First-principles data

reaction Ru(cymene)(chd)* → Ru(cyclo[C(CH(CH3)2)CHCHC(CH2)CHCH])(chd)* + H* on Ru(0001), chd: 1,3-cyclohexadiene, cymene: p-cymene | harmonic transition-state theory on rev-vdW-DF2 (remark: this method missed its lab check on barriers) | log10 of the forward rate constant in s⁻¹ at 200 °C 10.5 | log10 of the forward rate constant in s⁻¹ at 300 °C 11.0 | log10 of the forward rate constant in s⁻¹ at 400 °C 11.3 | log10(k$_{rev}$/s⁻¹) at 300 °C, per site at unit coverages -14.5 | log10 of the reaction probability per gas-surface collision at 300 °C 0.0
Langmuir–Hinshelwood step N(CH$_3$)$_2$* + CH$_3$OH* → HN(CH$_3$)$_2$* + CH$_3$O* on Mo(321) | harmonic transition-state theory on optB88-vdW//rev-vdW-DF2 (remark: the same calculation in rev-vdW-DF2 missed its lab check on barriers) | log₁₀(k$_1$/s⁻¹), forward step, per site with θ = 1 for each adsorbed reactant, T = 200 °C 7.7 | log₁₀(k$_1$/s⁻¹), forward step, per site with θ = 1 for each adsorbed reactant, T = 300 °C 8.6 | log₁₀(k$_1$/s⁻¹), forward step, per site with θ = 1 for each adsorbed reactant, T = 400 °C 9.2 | log10(k$_{rev}$/s⁻¹) at 300 °C, per site at unit coverages 3.7
reaction Rh(CH$_2$CHCH$_2$)$_3$* + O* → Rh(CH$_2$CHCH$_2$)$_2$* + CH$_2$CHCH$_2$O* on the Rh(111) surface | harmonic transition-state theory on r2SCAN+rVV10//rev-vdW-DF2 (remark: the same calculation in rev-vdW-DF2 missed its lab check on barriers; a lower path, on which other bonds change too, may exist; only an estimate, as no saddle converged; the slab's lower magnetic state isn't used) | log₁₀(k$_1$/s⁻¹), forward step, per site with θ = 1 for each adsorbed reactant, T = 200 °C 10.3 | log₁₀(k$_1$/s⁻¹), forward step, per site with θ = 1 for each adsorbed reactant, T = 300 °C 10.7 | log₁₀(k$_1$/s⁻¹), forward step, per site with θ = 1 for each adsorbed reactant, T = 400 °C 10.9 | log10(k$_{rev}$/s⁻¹) at 300 °C, per site at unit coverages -7.0